Calculated properties

[r2SCAN+U] Ca2FeSbO6 [P21/c]: energy separation to the next valence band of the same spin = 0.13 eV
[r2SCAN+U] Ca3Mo2Si3O12 [Ia-3d]: energy separation to the next valence band of the same spin = 0.00 eV
[DFT-r2SCAN] potassium yttrium copper oxide (KYCu2O4) [P4/mmm, no. 123]: energy separation to the next valence band of the same spin = 0.00 eV
[DFT-r2SCAN] sodium cadmium osmium oxide (Na3Cd2OsO6) [C2/m, no. 12]: energy separation to the next valence band of the same spin = 0.09 eV
[r2SCAN+rVV10] thallium lead uranium selenide (Tl3Pb2USe6) [C2/m, no. 12]: energy separation to the next valence band of the same spin = 0.00 eV
[DFT-r2SCAN] Gd6SeO12 [R-3, no. 148]: energy separation to the next valence band of the same spin = 0.00 eV
[r2SCAN+rVV10] NiMn2Te2 [Ibam]: energy separation to the next valence band of the same spin = 0.00 eV
[r2SCAN+rVV10] MgTcBr6 [P-31m]: energy separation to the next valence band of the same spin = 0.03 eV
[r2SCAN+rVV10] OsICl6 [C2/m, no. 12]: energy separation to the next valence band of the same spin = 0.26 eV
[r2SCAN+U] Ni3OF5 [Amm2, no. 38]: energy separation to the next valence band of the same spin = 0.15 eV
[DFT-r2SCAN] BaGd2Si3O10 [P21/m]: energy separation to the next valence band of the same spin = 0.00 eV
[r2SCAN+rVV10] Rb2BaNp2S7 [I4/mmm]: energy separation to the next valence band of the same spin = 0.44 eV
[r2SCAN+rVV10] C3H5Cl3MnN2 [C2/c, no. 15]: energy separation to the next valence band of the same spin = 0.00 eV
[r2SCAN+rVV10] C11H9CuN2O6P [P-1, no. 2]: energy separation to the next valence band of the same spin = 0.00 eV, energy spacing ΔE between the α- and β-spin valence-band tops = 0.34 eV
[r2SCAN+rVV10] rubidium potassium manganese sulfide (RbKMnS3) [P-1, no. 2]: energy separation to the next valence band of the same spin = 0.00 eV
[r2SCAN+rVV10] C14H28MnN6O4S2 [P-1, no. 2]: energy separation to the next valence band of the same spin = 0.18 eV, energy spacing ΔE between the α- and β-spin valence-band tops = 1.12 eV
[r2SCAN+U] pyroxene SrMnGe2O6: energy separation to the next valence band of the same spin = 0.02 eV
[DFT-r2SCAN] CuRuO3F [P-1, no. 2]: energy separation to the next valence band of the same spin = 0.00 eV
[r2SCAN+rVV10] radium iridium chloride (RaIrCl6) [C2/c, no. 15]: energy separation to the next valence band of the same spin = 0.00 eV
[r2SCAN+U] ZnNi4O5 [Immm]: energy separation to the next valence band of the same spin = 0.24 eV
[r2SCAN+rVV10] gadolinium thulium silver telluride (GdTmAg2Te4) [Cmm2, no. 35]: energy separation to the next valence band of the same spin = 0.19 eV
[r2SCAN+U+rVV10] FeIBr [P-1, no. 2]: energy separation to the next valence band of the same spin = 0.21 eV
[r2SCAN+U] ScCrO3 [P213]: energy separation to the next valence band of the same spin = 0.00 eV
[r2SCAN+U] lithium manganese titanium oxide (Li2MnTiO4) [I-4m2, no. 119]: energy separation to the next valence band of the same spin = 0.68 eV